PBEsol ΔSCF on r2SCAN+rVV10 geometries gives a C atom (bonded to 3 H and C; one of 3 alike) of intact adsorbed (3-aminopropyl)triethoxysilane on hydroxyl-covered monoclinic ZrO₂(1̄11) with a bridging OH density of 4.5 × 10¹⁴ cm⁻² (adsorbed at an areal density of 0.75/nm²) (remark: its lab check passed, but had no case like this; a bond of the surface opens) a core-level C 1s binding energy (from the vacuum level of the adsorbate-free surface, calibrated to one measured line) of 289.94 eV.